DFT results

NH3 on MnP-type RhSi(011), Si-terminated, in the b < a < c axis setting by r²SCAN+rVV10//rev-vdW-DF2 (remark: the same calculation in rev-vdW-DF2 missed its lab check on binding energies) → adsorption Gibbs free energy ΔG_ads(T, p) at T = 200 °C and p = 10 Pa, harmonic approximation -0.16 eV, adsorption Gibbs free energy ΔG_ads(T, p) at T = 300 °C and p = 10 Pa, harmonic approximation 0.06 eV, adsorption Gibbs free energy ΔG_ads(T, p) at T = 400 °C and p = 10 Pa, harmonic approximation 0.28 eV
reaction Al(Me-amd)(CH3)* → Al(CH3)* + Me-amd* on Ru(10-11), Me-amd: N,N'-dimethylacetamidinate by harmonic transition-state theory on optB88-vdW//rev-vdW-DF2 (remark: the same calculation in rev-vdW-DF2 missed its lab check on barriers) → log10 of the forward rate constant in s⁻¹ at 200 °C 9.2, log10 of the forward rate constant in s⁻¹ at 300 °C 9.9, log10 of the forward rate constant in s⁻¹ at 400 °C 10.3, 300 °C reverse rate constant per site at unit coverages, log10(k/s⁻¹) 7.0
single C adatom on a freestanding 1T-PtSe2 monolayer by r²SCAN+rVV10 → q at EF = E_VBM + Eg/2 0.00 e
dhcp lanthanum metal (P63/mmc, no. 194), r2SCAN structure by HSE06 + Boltzmann transport with a constant mean free path (remark: not checked against measurements; the structure isn't fully relaxed; the lattice has imaginary phonons at 295 K in one or more functionals) → orbital contribution to the transverse MR ratio (3-axis avg., B·λ = 100 T·nm) 3.5 %, orbital contribution to the transverse MR ratio (3-axis avg., B·λ = 1000 T·nm) 53 %, orbital Δρ∥/ρ0 averaged over three axes at Bℓ = 100 T·nm 1.9 %, orbital Δρ∥/ρ0 averaged over three axes at Bℓ = 1000 T·nm 26 %
OH-terminated amorphous SiO2 (4.1 OH nm⁻²), bis(2,4-dimethylpentadienyl)ruthenium adsorbed on a full inhibitor layer of acetic acid (bound by AcOH + OH* → C2H3O2* + H2O; 3.4 per nm²), less one molecule per cell,, 1.45 nm² cell by ωB97M-V//r²SCAN+rVV10 (remark: not checked against measurements; one patch of a glass that a learned potential made; the slab has a lower form) → E_ads of the molecule (negative = bound) -0.85 eV
elemental silicon (Fd-3m, no. 227), interstitial sodium at an intrinsic stacking fault on the (111) plane, charge +1 by PBEsol on rescaled r²SCAN geometries (VASP) (remark: not checked against measurements) → segregation energy at the lowest-energy site in the fault (negative = bound) -0.702 eV
a-InGaZnO4 (low density, 4.75 g/cc), O atom (bonded to 2 Ga and 1 Zn at 1.83 to 1.99 Å) (the higher in coupling of 2 such), defect-free, quenched sample 1 by HSE06 on r²SCAN geometries (remark: such values missed their lab check; a learned potential made the glass) → C_Q(¹⁷O) 5.01 MHz
4H-SiC (P63mc), interstitial Si, 4H polytype, charge -1, spin 1/2, about C1 symmetry, nucleus: Si with 4 C at 1.88 to 1.92 Å, 2.91 Å from the atom with the most spin by HSE (remark: this charge is never the stable one) → N↑ − N↓ in the atom's Voronoi cell 0.047 electrons, atomic p spin population ρp (PAW sphere) 0.001 electrons, d-projected spin magnetization within the atom's PAW sphere 0.010 electrons
free pair of neutral helium and tin atoms, lowest electronic state found, head-on collision, by centre-of-mass energy by scalar-relativistic ωB97M-V (remark: not checked against measurements) → classical turning point at 1000 eV 0.2831 Å, classical turning point at 3000 eV 0.1605 Å
homogeneous gas reaction in which MoBr4 oxidatively adds NH3 to afford MoH(NH2)Br4 by transition-state theory with Eckart tunneling on CCSD(T)//ωB97X-D3(BJ) (remark: the same calculation in ωB97M-V missed its lab check on rates; needs a change of spin, so may be far slower; may be far slower at low pressure; its basis overbinds saddles with such heavy atoms, so the barrier is probably too low) → log10 of the HPL rate coefficient (cm³ molecule⁻¹ s⁻¹) on the singlet PES at 100 °C -33.6, log10 of the HPL rate coefficient (cm³ molecule⁻¹ s⁻¹) on the singlet PES at 200 °C -29.3, log10 of the HPL rate coefficient (cm³ molecule⁻¹ s⁻¹) on the singlet PES at 300 °C -26.5, log10 of the HPL rate coefficient (cm³ molecule⁻¹ s⁻¹) on the singlet PES at 400 °C -24.4
disilicon dinitride oxide (Cmc21, no. 36), vacancy on the oxygen sublattice, net spin 0 μB at charge +2 and 1 μB at charge +1 by HISS (remark: one charge is never the lowest (negative U); such values missed their lab check) → photoluminescence linewidth at 0 K for recombination of a conduction-band electron with the defect in charge state +2 0.69 eV
fluorinated α-Al2O3(0001), with 10.2 F per nm², ligand transfer F* + Hacac → acac* + HF, which hands acac to a top Al atom (originally bonded to 2 O and 2 F), 1.37 nm² cell by r²SCAN+rVV10 (remark: not checked against measurements; the starting site has a lower form) → adsorption energy before reaction (negative if bound) -1.91 eV, overall reaction energy, separated reactants to separated products -1.23 eV, reaction energy with products still adsorbed, relative to the separated reactants -1.74 eV, energy change on desorption of the gaseous product 0.52 eV
TaC (Fm-3m), randomly placed B atoms on C sites, 2.9 per 100 lattice sites, or 6% of the C sites by GGA-PBEsol → root-mean-square displacement of atoms from their ideal lattice positions 0.01 Å, largest principal strain against the perfect crystal at equal volume (in any cell, uncertain by up to 2 points) 0.1 %
single Ir atom on free-standing monolayer 1H-WS2 with a single W vacancy by rev-vdW-DF2 on r²SCAN+rVV10 geometries (remark: the same calculation in r2SCAN+rVV10 missed its lab check; a lower path may be missing) → energy at the penetration transition state, referenced to the free atom -9.83 eV, energy relative to an adatom on the pristine sheet at the transition state for passing through -6.74 eV
2H-WS2 (P63/mmc), B on W's site, in the growth that favours it most, with chemical potentials relative to the elements of -0.75 eV for B and -2.15 eV for W by r²SCAN+rVV10 with HSE06 band edges (remark: an unsure finite-size correction; not checked against measurements) → formation energy E_f of the defect with charge -3 for a Fermi level at the top of the valence band 7.32 eV
bare C54-TiSi2(001), surface Ti atom (bonded to 6 Si, and to F and N of the adsorbate; 0.1 Å above the adsorbate-free surface's top heavy atom) beside reacted NF3 (split into N (on Si and Ti), F (on Si) and 2 × F (on Ti)), coverage 0.64 per nm² by r²SCAN ΔSCF on r²SCAN+rVV10 geometries (remark: its lab check passed, but had no case like this; the thin slab distorts; the surface is metastable, as it has a lower form; other products may be lower) → Ti 2p3/2 binding energy shift relative to the substrate peak 1.30 eV, Ti 2p3/2 initial-state shift vs. the substrate line 1.57 eV, final-state component of the Ti 2p3/2 CLS (referenced to the substrate line) -0.27 eV
FSG (SiOF) with 7 at.% F (modeled as Si36F8O68), reaction Si-F + H2 → Si-H + HF of one molecule with one Si-F bond, at one 1.58 Å bond picked as typical, with the attacked Si bonded to F at 1.58, O at 1.60, O at 1.61 and O at 1.61 Å, and the leaving F to 1 Si, with the molecule beside it, before it reacts by r²SCAN+rVV10 (remark: the glass is a bond-switching model) → Bader charge on the attacked Si atom 3.28 e, Bader charge q(F) of the leaving atom -0.85 e, net Bader charge on the reacting molecule's attacking H 0.01 e, Bader charge on the transferred H atom -0.01 e
c-C(O)CH2CHCHCHCHCH2CH/Cu(111) by rev-vdW-DF2 → net QTAIM charge on the adsorbate -0.69 e, work function shift on adsorption at 1 adsorbate per 0.9 nm² -1.20 eV, maximum harmonic vibrational wavenumber of the adsorbate 3039 cm⁻¹
aqueous cleavage of the Si-N bond of Si(NHSiH3)2F-NHSiH3 (a cluster model of silicon nitride) by NH2OH (by its O), 3 further explicit waters, etchant at 1 mol/L, associative path by ωB97M-V/SMD//B3LYP-D4 (remark: this method missed its lab check; the change with temperature is unreliable; ωB97M-V's Si-N barriers are far below those from measured etch rates) → largest free energy barrier at 80 °C measured from the reactants or any preceding minimum 81.9 kJ/mol, log10 of the per-bond transition state theory rate in s⁻¹ at 80 °C in 1 M etchant 0.7
hydroxylated anatase TiO2(001), with 4.7 terminal OH per nm², reaction O-H* + AlMe3 → O-AlMe2* + CH4 (first ligand exchange), 1.28 nm² cell by rev-vdW-DF2//r²SCAN+rVV10 (remark: r2SCAN+rVV10 missed its lab check on barriers) → Ea (relative to the adsorbed state) 0.32 eV, ETS relative to separated reactants -0.86 eV
gaseous MoF3, name: molybdenum trifluoride by ωB97M-V//ωB97X-D3(BJ) (remark: a ground state's spin is unsure) → negative-ion energy change on relaxing from the neutral's geometry -0.13 eV
ordered Sc0.125Al0.875N (Cm, no. 8), interstitial tungsten, an ordered alloy by r²SCAN with HSE06 band edges (remark: a lower state may be missing; spin-orbit coupling matters here, and is left out; less sure for a partly filled d or f shell; the host's gap may be too narrow) → (2+/1+) defect level above the top of the valence band 2.96 eV, (2+/1+) defect level below the bottom of the conduction band 2.39 eV, (1+/0) defect level above the top of the valence band 4.22 eV, (1+/0) defect level below the bottom of the conduction band 1.13 eV
dimolybdenum nitride (I41/amd, no. 141), copper diffusing interstitially by PBEsol on r²SCAN geometries (remark: not checked against measurements; the host's order may not be its lowest; the perfect host can distort, which makes this less sure; a lower, rearranged form of the interstitial may be missing) → migration barrier in all three dimensions 2.39 eV, highest saddle-point energy along the Cu diffusion path relative to bulk Cu 5.35 eV
the reaction SiHI2* → SiI2* + H* on Si-terminated NbSi2(10-12) by rev-vdW-DF2 → stretched Si-H bond length in the TS geometry (bond breaking) 2.04 Å, transition-state imaginary-mode wavenumber with immobile slab atoms, sign dropped 262 cm⁻¹, net adsorbate charge at the transition state from Bader analysis -0.75 e, ZPE correction to Ea,fwd -0.06 eV
reaction RuCl* + H* → Ru* + HCl* on Ru/Si-terminated CsCl-type RuSi(110) by RPBE//rev-vdW-DF2 (remark: this method puts whole depositions too far uphill) → reaction energy relative to isolated adsorbed species, without coadsorbate interactions 1.54 eV
free-standing (001) slab of polar orthorhombic (Pca21) HfO2 with 4 cation layers, polar axis c, with 2 H2O taken up on each face per 26 Å² cell by one-shot HSE06 on r²SCAN+rVV10 orbitals and geometries (remark: not checked against measurements; it may have no barrier to the lower form; sensitive to the arrangement of H; only metastable; the k-mesh can miss a band edge) → ionization potential of the positively poled surface 5.06 eV, ionisation energy I of the surface with negative bound charge 5.78 eV, depth of the conduction band minimum below the vacuum level of the positive polar face 0.70 eV, electron affinity (negative polarization face) 1.42 eV, computed energy gap (counting any surface states) 4.4 eV
carbon (Fd-3m, no. 227), under a constant hydrostatic pressure of 8 GPa, in tension along [111], other stresses relaxed, stress and strain counted from the hydrostatic state by r²SCAN → smallest Christoffel matrix eigenvalue ρv² over all directions at 12.5% tensile strain 115.4 GPa
gas-phase dissociation ScCp → Sc + Cp by CCSD(T)//ωB97X-D3(BJ) (remark: not checked against measurements) → BDE(0 K) 3.61 eV
HCl(ads) on clean Ta(110), coverage 0.81 per nm², intact by RPA@PBEsol//r²SCAN+rVV10 (remark: not checked against measurements; at best metastable, as a reacted form is lower in r2SCAN+rVV10) → E_ads (negative for stable adsorption) -0.14 eV
the reaction O2* → 2 O* on Rh(111) precovered with 3.0 CH2CHCH2 per nm², 1.01 nm² cell by rev-vdW-DF2 → d(O–O) at the saddle point for the bond being cleaved 1.63 Å, transition-state imaginary-mode wavenumber with immobile slab atoms, sign dropped 380 cm⁻¹, net adsorbate charge at the transition state from Bader analysis -0.96 e, ZPE correction to Ea,fwd -0.03 eV
monoclinic Hf0.5Zr0.5O2, space group P21/c, with Ge substituted on 6.25% of the cation sublattice, stress-free, one quasi-random Hf15Zr15Ge2O64 cell by HSE06 on r²SCAN+rVV10 geometries (remark: not checked against measurements) → shift of the highest occupied level from its position in the polar Pca2_1 phase, using anion alignment 0.06 eV, lowest unoccupied level relative to that of the polar Pca21 phase, aligned at the anions -0.26 eV
amorphous Al2O3 on amorphous SiO2, Al atom (bonded to 5 O at 1.73 to 1.91 Å; 4.3 Å into the amorphous Al2O3 from the interface) in a stack by HSE06 ΔSCF (remark: atoms' shifts narrowly missed their lab check; one small model of the interface; the frozen core made Al's shifts 12% off in test molecules) → Al 2p chemical shift from the average binding energy in the bulk-like region of the amorphous Al2O3 -0.32 eV